DFT results

| Crystal | Case | Method | Remark | Result |
|---|---|---|---|---|
| an adlayer of (CH3)3CN on N-terminated ε-TaN(10-11) | 1.12 nm² cell | RPBE//rev-vdW-DF2 | not checked against measurements; a forced packing, past saturation | ΔE_f per adsorbate at θ = 4.5 nm⁻² (ref. CH4(g), NH3(g), H2(g)) 4.53 eV |
| layer of N adatoms on RuSi(110) (CsCl structure, mixed Ru+Si termination) | slab area 0.97 × 10⁻¹⁴ cm² per cell | RPBE//rev-vdW-DF2 | not checked against measurements | E_f per adsorbate at 1.0 nm⁻² (average, referenced to N2(g)) 0.44 eV |
| an adlayer of atomic F on Si-terminated TiSi(210) (axes b < c < a) | 0.97 nm² cell | r²SCAN+rVV10//rev-vdW-DF2 | not checked against measurements; the surface itself rearranges; lies above a mixture of thinner and denser layers in rev-vdW-DF2 | E_f per adsorbate at 14.4 nm⁻² (average, referenced to F2(g)) -3.95 eV |
| an adlayer of CHC on Si-terminated C54-TiSi2(111) | 1.36 nm² cell | RPBE//rev-vdW-DF2 | not checked against measurements; the surface itself rearranges | average formation energy per adsorbate with respect to CH4 and H2 gases, 4.4 adsorbates/nm² 3.69 eV; average formation energy per adsorbate with respect to CH4 and H2 gases, 5.9 adsorbates/nm² 3.66 eV; average formation energy per adsorbate with respect to CH4 and H2 gases, 7.3 adsorbates/nm² 3.76 eV; average formation energy per adsorbate with respect to CH4 and H2 gases, 8.8 adsorbates/nm² 3.87 eV; average formation energy per adsorbate with respect to CH4 and H2 gases, 11.7 adsorbates/nm² 4.01 eV |